{"formula": "am-In₂O₃", "case": "O atom (bonded to 3 In; 3.38 Å from the defect) at interstitial H (charge -1; as a hydroxyl; nearest metals In at 2.6 Å, In at 2.7 Å, In at 3.0 Å, In at 3.1 Å and In at 3.2 Å)", "xc": "LAK on r²SCAN geometries", "remark": "such values missed their lab check; a learned potential made the glass; it may ionize in a larger cell; metals trap two of the electrons, and in HSE06 such forms are almost never as stable as charge +1; includes a lasting rearrangement of the glass", "¹⁷O quadrupole coupling constant (C_Q) [MHz]": 4.85}
{"formula": "amorphous Ga-Zn mixed oxide with a molar Ga-to-Zn ratio of 1:5", "case": "O atom (bonded to 1 Ga and 2 Zn; 3.58 Å from the defect) at interstitial H (charge -1; as a hydroxyl; nearest metals Ga at 2.4 Å, Zn at 2.5 Å, Zn at 2.5 Å, Zn at 2.6 Å and Zn at 3.0 Å)", "xc": "LAK on r²SCAN geometries", "remark": "such values missed their lab check; a learned potential made the glass; it may ionize in a larger cell; metals trap two of the electrons, and in HSE06 such forms are almost never as stable as charge +1; includes a lasting rearrangement of the glass", "¹⁷O quadrupole coupling constant (C_Q) [MHz]": 4.72}